We ran DFT-r2SCAN on YThN2 (I41/amd) and found that its formation energy is -1.82 eV per atom. When SrY4Si4 (Pmmn, #59) is calculated with DFT-r2SCAN, the formation energy is -0.76 eV per atom. We ran DFT-PBE on B2 TiRe and found that its formation energy is -0.38 eV per atom. We ran DFT-r2SCAN on CaCdSi (P63/mmc) and found that its formation energy is -0.41 eV per atom. We ran DFT-PBEsol on SrPtAl2 (Cmcm) and found that its formation energy is -0.80 eV per atom. When Ra2Sc2O5 (Ima2, #46) is calculated with DFT-r2SCAN, the formation energy is -3.31 eV per atom. We ran DFT-r2SCAN on BaCu4As2 (R-3m, #166) and found that its formation energy is -0.40 eV per atom. When Ba2CeO4 (Pbam) is calculated with DFT-r2SCAN, the formation energy is -3.25 eV per atom. We ran DFT (LDA) on Zr2CoAu2 (I4/mmm, #139) and found that its formation energy is -0.46 eV per atom. We ran DFT-r2SCAN on BaRu2P2 (I4/mmm, #139) and found that its formation energy is -1.08 eV per atom. When lead dioxide (P-3m1, #164) is calculated with rev-vdW-DF2, the formation energy is -0.79 eV per atom. Experimentally, PbO2 (P42/mnm) has a formation enthalpy of -276.65 kJ/mol (298 K). We ran DFT-r2SCAN on Hg2PCl2 (C2/m) and found that its formation energy is -0.59 eV per atom. When ThIr3Ge2 (P6/mmm, #191) is calculated with r2SCAN+rVV10, the formation energy is -0.69 eV per atom. We ran r2SCAN+rVV10 on PbAuSe3 (I4/mcm, #140) and found that its formation energy is -0.20 eV per atom. We ran DFT-r2SCAN on RaPtSi (P21/c, #14) and found that its formation energy is -0.89 eV per atom. We ran DFT-r2SCAN on full-Heusler Pd2HfIn and found that its formation energy is -0.73 eV per atom. We ran DFT-r2SCAN on Lu3ScV4O16 (P-4m2, #115) and found that its formation energy is -3.21 eV per atom. When AlMoReO8 (P3m1) is calculated with DFT (LDA), the formation energy is -2.29 eV per atom. We ran DFT-r2SCAN on VNi2Pt7 (Pm, #6) and found that its formation energy is -0.22 eV per atom. When SrCdSiS4 (Ama2, #40) is calculated with DFT-r2SCAN, the formation energy is -1.33 eV per atom. When CeOs3 (Pm-3m) is calculated with DFT-PBE, the formation energy is 0.28 eV per atom. We ran DFT-r2SCAN on ThAu3 (Pmmn) and found that its formation energy is -0.69 eV per atom. When BaPt3 (R-3m, #166) is calculated with DFT-r2SCAN, the formation energy is -0.71 eV per atom. When Co3BeSi2 (P-3m1, #164) is calculated with DFT-PBE, the formation energy is -0.54 eV per atom. We ran DFT-r2SCAN on BaCu5S4 (Cm, #8) and found that its formation energy is -0.67 eV per atom. We ran rev-vdW-DF2 on thorium tungstate (I-4, #82) and found that its formation energy is -2.71 eV per atom. As measured, ThW2O8 (phase not stated) has a formation enthalpy of -710.8 kcal/mol. When LaYAl2O6 (Pmc21) is calculated with DFT-r2SCAN, the formation energy is -3.62 eV per atom. We ran r2SCAN+rVV10 on scheelite-type yttrium orthovanadate (I41/a, #88) and found that its formation energy is -3.33 eV per atom. We ran DFT-r2SCAN on Er2Rh2ZnGa3 (Cm, #8) and found that its formation energy is -0.80 eV per atom. We ran r2SCAN+rVV10 on KErTe2 (R-3m, #166) and found that its formation energy is -1.64 eV per atom. We ran DFT-r2SCAN on Ba2ZnTeO6 (R-3m, #166) and found that its formation energy is -2.21 eV per atom. We ran DFT-PBE on CsYRu4As4 (P4/mmm) and found that its formation energy is -0.55 eV per atom.